Calculations on a recoiling O atom in Si2N2O (sinoite structure, axes c < b < a, bonded to 2 Si, 200-atom cell at 0 K, kicked about 3° off the line of one of its bonds, towards that neighbour, 3° from pointing at a bonded neighbour, 84° from the c axis, on a line that passes 0.1 Å from the Si atom 1.6 Å ahead) with r2SCAN molecular dynamics yield a peak kinetic energy of any non-PKA atom (11.9 eV recoil) of 7.3 eV, a peak kinetic energy of any non-PKA atom (14.3 eV recoil) of 9.0 eV, a peak kinetic energy of any non-PKA atom (17.2 eV recoil) of 11.3 eV, a peak kinetic energy of any non-PKA atom (20.6 eV recoil) of 13.9 eV, a peak kinetic energy of any non-PKA atom (24.8 eV recoil) of 17.2 eV and a peak kinetic energy of any non-PKA atom (29.7 eV recoil) of 21.1 eV.
With r2SCAN molecular dynamics, we obtain for the silicon recoil atom in carborundum (space group P63mc, No. 186) (4H, one of the inequivalent lattice sites of the polytype, 4 bonded C neighbours, 192-atom cell, T = 0 K, recoil direction ≈3° off [11-20], 37° off the direction to a bonded neighbour, passing 0.2 Å from the Si atom 3.1 Å ahead) a peak kinetic energy of any non-PKA atom (11.9 eV recoil) of 2.2 eV, a peak kinetic energy of any non-PKA atom (14.3 eV recoil) of 2.5 eV, a peak kinetic energy of any non-PKA atom (17.2 eV recoil) of 3.2 eV, a peak kinetic energy of any non-PKA atom (20.6 eV recoil) of 3.9 eV, a peak kinetic energy of any non-PKA atom (24.8 eV recoil) of 4.9 eV and a peak kinetic energy of any non-PKA atom (29.7 eV recoil) of 5.9 eV.